r²SCAN+rVV10 run on monoclinic arsenic triselenide, arsenic-site scandium (ScAs), on the 4e site with 3 Se neighbours at a mean 2.42 Å finished: shortest Sc–Se bond length, q = +2 = 2.64 Å, Δr(Sc) from the lattice site, q = +2 = 1.18 Å, shortest Sc–Se bond length, q = 0 = 2.61 Å, Δr(Sc) from the lattice site, q = 0 = 0.55 Å, shortest Sc–Se bond length, q = -1 = 2.66 Å, Δr(Sc) from the lattice site, q = -1 = 0.65 Å
HISS + transition-state theory with r²SCAN prefactors run on an O vacancy holding one H in amorphous Sn-Zn oxide (Sn:Zn = 1:1), mean over sites (remark: a learned potential made the glass; not checked against measurements; only 4 of 12 sites gave a value) finished: log10 of the jump rate in Hz at 100 °C, lowest-barrier H hop between metal neighbours, charge state +1 = -4.4, log10 of the jump rate in Hz at 250 °C, lowest-barrier H hop between metal neighbours, charge state +1 = 0.6, log10 of the jump rate in Hz at 400 °C, lowest-barrier H hop between metal neighbours, charge state +1 = 3.4
r²SCAN+rVV10 run on one ruthenium adatom on a 1×1 commensurate copper overlayer two atomic layers thick on Mo(110) (remark: this method missed its lab check on metal adatoms; the adatom is metastable, as it's lower once it enters or rearranges the surface; the adatom is partly embedded, or the surface buckles under it; probably depends on the cell's size; functionals disagree on its spin; the added element's arrangement is assumed) finished: adsorption energy relative to the free atom (negative = bound) = -4.897 eV
r²SCAN + harmonic transition-state theory run on a Si dangling bond (backed by one Ge, one O and one Si) near the interface of HfO2/SiO2 on Si0.5Ge0.5(001) strained to Si, 0.7 Å into the Si0.5Ge0.5 from interface 1, the upper (001) face of Si0.5Ge0.5 against SiO2, total charge 0, reaction: Si• + NH3 → Si-NH2 + H (remark: one path at one site in one model; the released atom ends up bonded, not free; only H's modes are counted; no tunnelling; not checked against measurements) finished: forward H/D kinetic isotope effect at 125 °C = 8.4, forward H/D kinetic isotope effect at 400 °C = 3.3, H/D KIE for the reverse step at 125 °C = 3.7, H/D KIE for the reverse step at 400 °C = 2.2